1. tetragonal MgP4SiTl2 (I-42m, no. 121): G0W0 with spin-orbit coupling theoretical band-gap energy 1.29 eV
2. rhombohedral Ga2PtRb (R-3m, no. 166): r²SCAN+rVV10 theoretical band-gap energy 0.00 eV
3. monoclinic O5SSeSm2Zr2 (C2/m, no. 12): HSE06 (remark: 4f levels left out) theoretical band-gap energy 2.99 eV
4. 8H-CSi: HSE06 theoretical band-gap energy 2.65 eV [experiment: band gap 2.86 eV (8H, indirect, exciton gap)]
5. cubic Se5SrZn4 (P2_13, no. 198): r²SCAN+rVV10 theoretical band-gap energy 1.93 eV
6. SiS2 (P21/c): HSE06 theoretical band-gap energy 4.13 eV
7. hexagonal AsNThZn (P6_3mc, no. 186): HSE06 theoretical band-gap energy 1.07 eV
8. tetragonal Ba2BiORb (P4/mmm, no. 123): HSE06 theoretical band-gap energy 0.52 eV